Computed values

DFT-r2SCAN gives AlW$_{2}$MoN$_{4}$ (P3m1) a cell volume per atom of 11 Å³/atom.
DFT-PBEsol gives GaCuNi (Amm2) an E$_{f}$ of -0.2 eV/atom.
GAM predicts that ZrNi2Si2 (I4/mmm) (-0.75% biaxial strain in the (110) plane) has a density of states within about 0.2 eV of the Fermi energy of 0.594 states/eV per atom, an E$_{strained}$ − E$_{unstrained}$ of 2.517 meV atom⁻¹ and a mean in-plane normal stress in the tension-positive convention of -3.698 GPa.
r2SCAN+rVV10 predicts that V$_{2}$Mg$_{3}$O$_{8}$ (Cmce) (+1% biaxial strain parallel to (100)) has an E$_{strained}$ − E$_{unstrained}$ of 1.761 meV atom⁻¹ and a mean in-plane normal stress in the tension-positive convention of 2.567 GPa.
DFT-r2SCAN predicts that In$_{2}$YCsI$_{4}$Br$_{2}$ (P1) (-1% axial strain in the [001] direction) (remark: without LO-TO splitting) has a highest Γ-point phonon frequency of 176 cm-1.
WC gives Cu$_{5}$Ge (R32) (+1.6% biaxial strain parallel to (0001)) a density of states within about 0.2 eV of the Fermi energy of 0.300 states/eV per atom.
r2SCAN+rVV10 gives CdSnSe$_{2}$ (Pmmn) an E$_{onset}$ (α = 10 μm⁻¹) of 1.448 eV, a reflectivity at 589 nm of 44.99 %, a refractive index at a wavelength of 589 nm of 3.954, a refractive index at a wavelength of 193 nm of 1.622 and an optical constant k at λ = 193 nm of 2.002.
DFT-HSE06 predicts that MgCd2S3 (P-3m1) (+4.5% biaxial strain in the (0001) plane, other dimensions held) has a calculated band-gap energy of 1.8 eV.
HISS predicts that PdAu7 (Fm-3m) has a wavenumber of the lowest-lying optical phonon at the Brillouin zone centre (negative if imaginary) of 60.78 cm-1.
DFT-HSE06 gives ZrCuSe$_{2}$ (P$\bar{3}$m1) an E$_{f}$ of -1.0 eV/atom.
HSE12s gives ordered Ta$_{0.5}$Nb$_{0.5}$Pt (C2/m) a cell volume per atom of 16 Å³/atom.
SCAN gives PtIrBa$_{2}$O$_{6}$ (Fm$\bar{3}$m) (remark: not the ground state; doubtful: it includes the strain energy of another functional's geometry) an E$_{f}$ of -1.6 eV/atom.
DFT-PBEsol gives Ti$_{3}$Cu$_{3}$NbTa (P4mm) an E$_{f}$ of 0.0 eV/atom.
DFT-r2SCAN predicts that TaNbAu8 (Cmmm) (remark: without LO-TO splitting) has a highest Γ-point phonon frequency of 205 cm-1.
DFT-PBEsol predicts that CuY$_{2}$Ca (P4/mmm) has an E$_{f}$ of 0.0 eV/atom.
HISS predicts that Zn$_{2}$Zr$_{3}$Y$_{2}$ (R3m) has a cell volume per atom of 23 Å³/atom.
DFT-HSE06 gives SbGaO$_{3}$ (Pcca) a density of 5.899 g/cm^3, a mean distance to the closest neighbouring atom of 1.891 Å, a lattice parameter a of 5.351 Å, a b of 5.031 Å, a length of lattice vector c of 10.02 Å and a mean interatomic distance between antimony and its 6 nearest neighbouring atoms of 2.336 Å.
HISS predicts that Pt$_{8}$Sc (I4/mmm) has a cell volume per atom of 15 Å³/atom.
PET-MAD-S 1.6 (machine-learned potential) predicts that NbTaAu$_{3}$Ag$_{3}$S$_{8}$ (C222) has an E$_{f}$ of -0.5 eV/atom.
PET-MAD-S 1.6 (machine-learned potential) gives CoZr$_{2}$Si$_{2}$ (C2/m) (+0.8% axial strain in the [010] direction) a cell volume per atom of 16 Å³/atom.
evGW0@r2SCAN predicts that BN (Fmm2) (at 1.5 GPa) has a calculated band-gap energy of 4.9 eV. In experiments on BN (phase not stated) at ambient pressure, the band gap is 6.4 eV (300 K, indirect).
PET-OMat-S (machine-learned potential) gives Na$_{2}$GeCl$_{4}$ (Cmmm) a bulk elastic modulus of 16 GPa.
DFT-HSE06 predicts that ordered Si$_{0.5}$Sn$_{0.5}$ (Cm) (3 GPa) (remark: doubtful) has a calculated band-gap energy of 0.2 eV.
DFT-r2SCAN predicts that HfHgF$_{6}$ (Fm$\bar{3}$m) has a wavenumber of the lowest-lying optical phonon at the Brillouin zone centre (negative if imaginary) of -33.07 cm-1.